Calculated properties

Calculations on the reaction Ru(acac)2* + O* → Ru(CH3C(O)CHC(CH2)O)(acac)* + OH* on Ru(0001) (acac: acetylacetonate) with optB88-vdW//rev-vdW-DF2 (remark: the same calculation in rev-vdW-DF2 missed its lab check) yield an E_act vs. separately adsorbed reactants of 1.22 eV. With RPBE//rev-vdW-DF2, we obtain for adsorbed WOCl4 + adsorbed H → adsorbed WOCl3 + adsorbed HCl on Si-terminated tetragonal WSi2(112) (remark: the saddle is only one stage's, and another may be higher; a lower path, on which other bonds change too, may exist; the barrier may be far too high, as the path may not begin at the reactant's lowest pose; DFT didn't follow the whole path) an E_act vs. separately adsorbed reactants of 1.99 eV. With r2SCAN+rVV10//rev-vdW-DF2, we obtain for the surface reaction CH2CHCHCH2O* + O* ⟶ CH2CHCHCHO* + OH* on the Rh(211) slab (remark: the same calculation in rev-vdW-DF2 missed its lab check; the slab's lower magnetic state isn't used) an E_act vs. separately adsorbed reactants of 1.35 eV. With RPBE//rev-vdW-DF2, we obtain for the surface reaction CH3CCHCCH* + O* ⟶ CH2CCHCCH* + OH* on the Mo(321) slab an E_act vs. separately adsorbed reactants of 1.75 eV. With RPBE//rev-vdW-DF2, we obtain for the reaction H2O* + Cl* → HCl* + OH* on Al-terminated γ-TiAl(110) (remark: a lower minimum lies just before the saddle) an E_act vs. separately adsorbed reactants of 0.60 eV. With r2SCAN+rVV10//rev-vdW-DF2, we obtain for the reaction MoO2Br2* + SiH3* → MoO2Br* + SiH3Br* on Si-terminated hexagonal MoSi2(10-11) (remark: the same calculation in rev-vdW-DF2 missed its lab check) an E_act vs. separately adsorbed reactants of 1.73 eV. Calculations on the reaction Ir(CH2CHCH2)(CO)3* + O* → Ir(CH2CHCH2)(CO)2* + CO2* on Ir(211) with optB88-vdW//rev-vdW-DF2 (remark: the same calculation in rev-vdW-DF2 missed its lab check; a lower path, on which other bonds change too, may exist; the barrier may be far too high, as the path may not begin at the reactant's lowest pose; only an estimate, as no saddle converged) yield an E_act vs. separately adsorbed reactants of 1.72 eV.